First-principles data

LDA gives cubic Be2MnCo [No. 225] (remark: doubtful: it includes the strain energy of another functional's geometry) an energy of formation of -0.19 eV per atom.